Computed values

## RhSc3O6 (R-3, no. 148)
r2SCAN+rVV10 results
volume per atom: 11.5 Å^3/atom

## HfTi2Cr3Ge3 (Pnma)
r2SCAN results
modulus of rigidity: 80 GPa
Young's modulus: 197 GPa

## TiVAl4 (I41md)
PBEsol results
E_f: -0.31 eV per atom

## orthorhombic CoLa2O4
r2SCAN+U results
maximum local moment m_max: 2.48 μ_B
spontaneous magnetization: 0.00 T
energy of the lowest non-ferromagnetic order relative to the ferromagnetic state: -80 meV per magnetic atom
measured: ordered moment 2.9 μB (for Co)

## CoNi2Ge2 (Pnma)
r2SCAN results
volume per atom: 12.4 Å^3/atom

## Mo2CaO4 (I-4m2, no. 119)
HSE06 results
calculated VBM–CBM gap: 2.18 eV

## Mn3Ta3C (I41md, no. 109)
r2SCAN results
calculated density: 12.21 g/cm^3
formation energy with respect to competing phases: 20 meV atom⁻¹
cohesive energy per atom: 6.20 eV per atom
density of states at the Fermi level: 0.37 per eV per atom

## VCuRb2O4 (P-4, no. 81)
r2SCAN results
calculated density: 3.86 g/cm^3
formation energy with respect to competing phases: 54 meV atom⁻¹
cohesive energy per atom: 4.72 eV per atom

## KNbO2 (P63/mmc)
HSE06, on r2SCAN+rVV10's cells results
ΔEg (HSE06) at 1% in-plane tensile strain: -236 meV

## Ga2CuSi2N5 (Cmc21, no. 36)
r2SCAN results
E_f: -0.77 eV per atom

## Ba3Ni3As4 (C2/m)
r2SCAN results
remark: the magnetic order is undecided
maximum local moment m_max: 0.06 μ_B
spontaneous magnetization: 0.01 T
magnitude of the spin polarization at the Fermi level: 6 %
energy of the lowest non-ferromagnetic order relative to the ferromagnetic state: 0.0 meV per magnetic atom

## Os4Cu3O12 (Im-3, no. 204)
r2SCAN+U results
volume per atom: 10.7 Å^3/atom

## CaGeO3 (C2/c)
r2SCAN results
magnetization M: 0.00 Bohr magnetons per atom

## NbO5P (Cc, no. 9)
r2SCAN results
compression modulus: 67 GPa

## (017)-oriented Sb5B22N22H2Br7F2 surface (P1, no. 1)
r2SCAN+rVV10 results
remark: may be polar
surface formation energy: 0.28 J/m2

## Nb15CrO13 (P4/nmm, no. 129)
r2SCAN results
modulus of rigidity: 126 GPa
Young's modulus: 324 GPa

## In3BiTe6 (P-1, no. 2)
r2SCAN results
calculated density: 5.67 g/cm^3
formation energy with respect to competing phases: 9 meV atom⁻¹
cohesive energy per atom: 2.71 eV per atom

## PbPdNd2 (P21/m, no. 11)
r2SCAN results
E_f: -0.72 eV per atom

## PbGa8As6Te (F-43m, no. 216)
r2SCAN results
calculated density: 5.62 g/cm^3
formation energy with respect to competing phases: 111 meV atom⁻¹
cohesive energy per atom: 3.11 eV per atom
density of states at the Fermi level: 0.01 per eV per atom

## SrSi2B2O8 (Pnma)
r2SCAN results
magnetization M: 0.00 Bohr magnetons per atom

## Sc3O4 (P321, no. 150)
r2SCAN results
volume per atom: 12.0 Å^3/atom

## Mg5SiSb2 (I-4m2)
r2SCAN results
modulus of rigidity: 28 GPa
Young's modulus: 70 GPa

## AgPSe (Pnma, no. 62)
r2SCAN+rVV10 results
magnetization M: 0.00 Bohr magnetons per atom

## Mn2Ti4C5As (P63/mmc, no. 194), double counting: fixed, bands: r2scan, kelvin: 600
r2SCAN+DMFT at 600 K with a fixed double counting, paramagnetic results
paramagnetic DMFT band gap: 0.0 eV
largest long-lived local moment along one axis in paramagnetic DMFT: 0.70 μ_B
largest unscreened (instantaneous) local moment along one axis within DMFT: 2.01 μ_B